Calculated properties

A15 W3Si by r2SCAN -> W 5d orbital occupancy per atom 5.1, DOS-weighted average of E − E_F over occupied W 5d states -3.55 eV, Si 3p orbital occupancy per atom 2.9, DOS-weighted average of E − E_F over occupied Si 3p states -5.12 eV
NaCs2AsO4 [P2_1/m, #11] by r2SCAN shifted to the HSE06 gap -> RI at 589 nm (along b) 1.68, 589 nm refractive index along an indicatrix axis inclined at 25° to a 1.69, 589 nm refractive index for polarization 23° off the c-axis 1.70
La3AsTe2 [P-3m1, #164] by r2SCAN+rVV10 -> elastic tensor component C11 107 GPa, elastic tensor component C12 33.1 GPa, elastic tensor component C13 51.7 GPa, elastic tensor component C33 88.5 GPa, elastic tensor component C44 53.7 GPa, elastic tensor component C14 24.5 GPa
barium bismuth sulfide BaBiS3 [P2_12_12_1, #19] by r2SCAN shifted to the HSE06 gap + spin-orbit coupling -> computed absorption onset relative to the band gap 0.52 eV, threshold energy for direct absorption of 10 per micrometer 2.02 eV, direct-transition absorption coefficient α(589 nm) 15 per μm, ideal solar cell efficiency η (thickness L = 0.5 μm, direct absorption) 17.9 %
scandium bismuth nitride Sc4Bi2N [I4/mmm, #139] by r2SCAN -> Bader volume averaged over Sc sites 12.4 Å³, Bader volume averaged over Bi sites 42.0 Å³, Bader volume averaged over N sites 14.5 Å³
VCrB4 [Immm] by r2SCAN -> resistivity–mean free path product along the worst axis 15.0 ×10⁻¹⁶ Ω m²
tungsten chromium phosphide WCrP2 [Pmc2_1, #26] by r2SCAN -> modulus of elasticity in shear 124 GPa, Young's modulus 291 GPa, lateral contraction ratio ν 0.17, mass per unit volume 9.01 g/cm³, bulk modulus of elasticity 146 GPa, universal anisotropy 0.38
PaGeO4Cl [C2/m] by r2SCAN -> Ge 4p orbital occupancy per atom 0.9, germanium 4p band centre (filled states only, valence band top at zero) -4.15 eV, O 2p orbital occupancy per atom 4.7, oxygen 2p band centre (filled states only, valence band top at zero) -2.45 eV, Cl 3p orbital occupancy per atom 5.3, chlorine 3p band centre (filled states only, valence band top at zero) -1.05 eV
intermetallic Mg4CuAu3 [R-3m, #166] by r2SCAN -> elastic tensor component C11 153 GPa, elastic tensor component C12 64.9 GPa, elastic tensor component C13 48.5 GPa, elastic tensor component C33 163 GPa, elastic tensor component C44 28.8 GPa, elastic tensor component C14 -23.1 GPa
thallium mercury tin bromide Tl2HgSn3Br8 [R3m, #160] by r2SCAN+rVV10 -> computed min. direct gap (incl. SOC) 2.07 eV
CoNiSb2S2 [P2_1, #4] by r2SCAN -> volume 17.1 Å3/atom
barium yttrium tantalum sulfide Ba2YTaS6 [Fm-3m, #225] by HSE06 -> computed direct band gap 1.27 eV, computed band gap with SOC 1.19 eV, computed min. direct gap (incl. SOC) 1.19 eV
intermetallic NbPd6Sn [P4/mmm, #123] by r2SCAN -> resistivity–mean free path product along the worst axis 19.7 ×10⁻¹⁶ Ω m²
CrPd14Te [P4/mmm] by r2SCAN -> average net Bader charge per Cr atom 1.03 e, average net Bader charge per Pd atom -0.11 e, average net Bader charge per Te atom 0.49 e
Sr6YSc(BO3)6 [R-3] by r2SCAN -> DOS effective mass m_d* of the conduction band 4.3 m0, effective density of states for electrons at T = 300 K 2.2e+20 per cm³, spacing of the two lowest CBs 0.00 eV, effective mass of a hole (m*_h) 8.7 m0, m_dh* 16 m0, effective density of states at the valence band edge at 300 K 1.6e+21 per cm³
K2CaZr(C2O4)4·8H2O [I-4, #82] by r2SCAN+rVV10 -> Bader volume averaged over K sites 19.6 Å³, Bader volume averaged over Ca sites 11.4 Å³, Bader volume averaged over Zr sites 9.8 Å³, Bader volume averaged over H sites 2.1 Å³, Bader volume averaged over C sites 5.4 Å³, Bader volume averaged over O sites 17.3 Å³
barium titanium niobium oxide Ba3TiNb4O15 [Pc, #7] by r2SCAN -> NN Ti–O separation 1.78 Å, NN Nb–O separation 1.84 Å, NN Ba–O separation 2.73 Å
Ni2O5S [I4_1/amd, #141] by r2SCAN+U -> θ_CW 5.3 K
intermetallic Hf2Ir [Fd-3m, #227] by r2SCAN -> modulus of elasticity in shear 52.9 GPa, Young's modulus 143 GPa, lateral contraction ratio ν 0.36, mass per unit volume 15.5 g/cm³, bulk modulus of elasticity 167 GPa, universal anisotropy 0.05
Zr5Ru4Au [P4/mmm] by r2SCAN -> unscreened free-carrier plasma energy ħω_p 4.05 eV, minimum unscreened plasma energy over polarizations 2.61 eV, energy of the lowest-lying plasmon 12.37 eV, percentage of solar radiation absorbed by an opaque slab 43 %, visible transmittance T_vis at a film thickness of 10 nm 24 %, bandwidth of hyperbolic dispersion 0.00 eV
ordered K0.5Na0.5GaCl4 [R-3, #148] by r2SCAN+rVV10 -> effective mass of conduction electrons within the a–b plane 0.54 m0, m_e*[001] 0.67 m0
Ca3Cr2Si4O14 [C2/c] by r2SCAN+U -> net magnetization 0.00 μB per atom
nickel titanium silicide Ni2TiSi [P6_3/mmc, #194] by r2SCAN -> ΔE_f -0.70 eV/atom
La2Zn2Sn [Cmmm] by r2SCAN -> ε_2^inter(0.5 eV) 44, ε_2^inter(0.75 eV) 39, ε_2^inter(1 eV) 32, ε_2^inter(1.25 eV) 31, ε_2^inter(1.5 eV) 24, ε_2^inter(2 eV) 16